Simulation summary

We ran r2SCAN meta-GGA on GdLa3O (space group P4/mmm) and found that its compression modulus is 48 GPa.

We ran DFT (PBEsol) on Mg5NiIn (space group P4/mmm) and found that its compression modulus is 51 GPa.

We ran Stillinger-Weber (force field) on Cd6HgTe7 (space group R3m) and found that its compression modulus is 43 GPa.

We ran r2SCAN+D3(BJ) on lanthanum bromide (space group R-3) and found that its compression modulus is 9 GPa.

We ran SevenNet-l3i5 (machine-learned potential) on Co4Cu3 (space group R-3m) and found that its compression modulus is 208 GPa.

When BaSn2Te3 (space group P-3m1) (P3m1 order with 33% unlike pairs) is calculated with PET-OMAD-S (machine-learned potential), the compression modulus is 37 GPa.

When kesterite Ag2ZnSiS4 is calculated with r2SCAN meta-GGA, the compression modulus is 69 GPa.

We ran MACE-MPA-0 (machine-learned potential) on W7Ni (space group I4/mmm) and found that its compression modulus is 294 GPa.